First-principles data

Calculations on the ScSi(130) surface (space group Cmcm, #63) (outer planes as cut: Sc/Sc/Si/Si at depths of 0.0/0.4/0.8/2.1 Å, axes: 4.0 × 9.9 × 3.7 Å) with optB88-vdW//rev-vdW-DF2 (remark: not checked against measurements) yield a surface energy (at mid-range chemical potentials) of 2.03 J/m2.

Calculations on free-standing TiO2 in the rutile structure (P42/mnm, (001) slab, thickness = 5 cation layers) (pristine surface) with r²SCAN on r²SCAN+rVV10 geometries (remark: not checked against measurements) yield a surface energy (mean of both faces) of 1.84 J/m2 and a magnitude of the difference between its faces' vacuum levels of 0.00 eV.

Calculations on a free-standing (110) slab of tetragonal (P42/nmc) HfO2 with 6 cation layers (top and bottom surfaces each with 2 O swapped for as many NH per 26 Å², Miller indices of the 3.6 × 3.6 × 5.2 Å cell) with PBEsol on r²SCAN+rVV10 geometries (remark: not checked against measurements; it may have no barrier to the lower form; only metastable) yield a surface energy (mean of both faces, relative to the crystal and free NH3 and H2O at 0 K) of 3.07 J/m2 and an energy relative to the bulk monoclinic (P21/c) phase and free NH3 and H2O at 0 K of 966.0 meV per cation.

With LDA on r²SCAN+rVV10 geometries, we obtain for a polar o-phase (Pca21) ZrO2 (110) film with 8 layers of metal ions and vacuum on both sides (bulk P along [001], HCl surface density of 1 per 37 Å² on each of the two faces) (remark: not checked against measurements) a surface energy (mean of both faces, relative to the crystal and free HCl at 0 K) of 0.58 J/m2, an energy relative to the bulk monoclinic (P21/c) phase and free HCl at 0 K of 208.0 meV per cation, an energy of the crystal that it was cut from relative to the bulk monoclinic (P21/c) phase of 40.1 meV per cation and an energy change from the bare film (per HCl taken up, negative if favorable) of -2.653 eV.

Calculations on a polar o-phase (Pca21) Hf0.5Zr0.5O2 (001) film with 6 layers of metal ions and vacuum on both sides (P ∥ c, alternating Hf/Zr planes, 1 × (NH2⁻ on the P+ face, H⁺ on the P− face) adsorbed per 26 Å²) with r²SCAN+rVV10 (remark: not checked against measurements) yield a surface energy (mean of both faces, relative to the crystal and free NH3 at 0 K) of 1.64 J/m2, an energy relative to the bulk monoclinic (P21/c) phase and free NH3 at 0 K of 491.1 meV per cation and an energy of the crystal that it was cut from relative to the bulk monoclinic (P21/c) phase of 39.3 meV per cation.

Calculations on the PtAl2(111) surface (space group Fm-3m, #225) (outer planes as cut: Al/Al/Pt/Al at depths of 0.0/1.7/2.6/3.4 Å) with r²SCAN+rVV10//rev-vdW-DF2 (remark: not checked against measurements) yield a surface energy (at mid-range chemical potentials) of 2.32 J/m2.

With LDA on rescaled PBEsol geometries, we obtain for the (335) surface of CoSi2 (fluorite structure, unreconstructed, terrace ending in a whole Si-Co-Si layer, vicinal to (111), lowest-energy edge termination in PBEsol at midway chemical potentials, whose least coordinated atom is Si with 5 neighbours, with 1 more Si atom per period than the crystal and its terraces would have) (remark: not checked against measurements) a surface energy (chemical potentials midway between the pure elements' limits) of 2.06 J/m2.

Calculations on free-standing GeO2 in the rutile structure (P42/mnm, (100) slab, thickness = 5 cation layers) (pristine surface) with r²SCAN on r²SCAN+rVV10 geometries (remark: not checked against measurements) yield a surface energy (mean of both faces) of 1.19 J/m2, an energy relative to the bulk rutile (P42/mnm) phase of 377.3 meV per cation and a magnitude of the difference between its faces' vacuum levels of 0.00 eV.

Calculations on a freestanding Ga2O3 membrane with (-201) faces and 6 cation layers, taken from the β polymorph (C2/m) (Miller indices referred to a 12.2 × 3.0 × 5.8 Å cell, 2×1 surface cell, 4 H2O adsorbed per 45 Å² cell on each surface) with LDA on r²SCAN+rVV10 geometries (remark: the same calculation in r2SCAN+rVV10 missed its lab check) yield a surface energy (mean of both faces, relative to the crystal and free H2O at 0 K) of -1.05 J/m2 and an energy change from the bare film (per H2O taken up, negative if favorable) of -1.485 eV.

Calculations on the (100) surface of Cu (space group Fm-3m) (unreconstructed) with r²SCAN+rVV10 on rescaled PBEsol geometries (remark: not checked against measurements) yield a surface energy of 1.99 J/m2. When it is measured, the surface energy is 1.7 J/m² (single crystal, (100) face, 300 K).

With rev-vdW-DF2, we obtain for the Ni2Si(100) surface (space group Pnma, #62) (outer planes as cut: Si/Ni/Ni/Ni at depths of 0.0/0.2/0.9/1.3 Å, axes: 5.0 × 3.7 × 7.0 Å) (remark: not checked against measurements) a surface energy of 2.54 J/m2.

With PBEsol on r²SCAN+rVV10 geometries, we obtain for a free-standing (10-10) film of 6 cation layers cut from wurtzite (P63mc) ZnO (2×1 cell, with 1 × (O replaced by 2 F) on each face per 34 Å² cell) (remark: not checked against measurements) a surface energy (mean of both faces, relative to the crystal and free HF and H2O at 0 K) of 0.37 J/m2, an energy relative to the bulk wurtzite (P63mc) phase and free HF and H2O at 0 K of 65.0 meV per cation, an energy change from the bare film (per O replaced by 2 F, taking up HF and giving off H2O, negative if favorable) of -1.317 eV and a magnitude of the difference between its faces' vacuum levels of 0.01 eV.

With rev-vdW-DF2, we obtain for the NiSi2(100) surface (space group Fm-3m, #225) (outer planes as cut: Si2/Ni/Si2/Ni at depths of 0.0/1.4/2.7/4.1 Å) (remark: not checked against measurements; in this method the crystal is unstable against its neighbouring phases) a surface energy (at mid-range chemical potentials) of 1.57 J/m2, a surface energy (Si-poor limit) of 1.57 J/m2 and a surface energy (Si-rich limit) of 1.58 J/m2.